Calculated properties

beta-tungsten disilicide(0001) slab, t_film = 11.0 Å | DFT-PBEsol | E_vac − EF: 4.38 eV [measured: WSi2 (I4/mmm): work function 4.7 eV (300 K)]
PdNi2(10-10) slab (P-3m1, No. 164), t_film = 9.1 Å | DFT-PBE | E_vac − EF: 4.81 eV
Zr2PtNi(010) slab (Amm2, No. 38), t_film = 5.1 Å | vdW-DF-cx | E_vac − EF: 3.43 eV
Hf2CN (R-3m), (10-10) surface, 3.7 Å film | DFT-PBEsol | E_vac − EF: 3.77 eV
TaMo3N4, (10-10) film, about 7 Å thick, with P for the outermost N | DFT-PBE | E_vac − EF: 5.10 eV
VS2 (R-3m), sheet, 3 layers | DFT (LDA) | E_vac − EF: 5.76 eV
TaN (tantalum nitride) (P-62m, No. 189), (10-10) facet, t_film = 12.0 Å | AM05 | E_vac − EF: 3.96 eV [measured: TaN (phase not stated): work function 4.3 eV (film, approximate, gate metal)]
MnP-type palladium monosilicide(001) slab (Pnma, No. 62), t_film = 9.1 Å | DFT-PBEsol | E_vac − EF: 4.74 eV
Bi2Te2Se, neutral Bi-on-Te antisite in a sheet, 35-site supercell | revPBE (remark: doubtful) | E_vac − EF: 5.24 eV
Y2Pd2Pb(100) slab (P4/mbm, No. 127), t_film = 11.6 Å | r2SCAN+rVV10 | E_vac − EF: 3.13 eV
C, sheet, under +1.5% of biaxial strain in its plane | DFT-PBE (remark: doubtful) | E_vac − EF: 4.36 eV
CuIn2(010) slab (C2/m, No. 12), t_film = 3.5 Å | DFT-PBE | E_vac − EF: 3.84 eV
CoNi4Si10(100) slab (C2/m, No. 12), t_film = 11.0 Å | vdW-DF2 | E_vac − EF: 4.82 eV
HfZrN (Pmn21), (100) surface, 8.2 Å film | DFT-PBE | E_vac − EF: 3.18 eV
cubic tantalum carbide(110) slab, t_film = 11.1 Å | DFT-PBE | E_vac − EF: 4.08 eV [measured: TaC (Fm-3m): work function 3.93 eV (298 K)]
PtIn2 (Fm-3m), (111) surface, 18.7 Å film | revPBE | E_vac − EF: 3.89 eV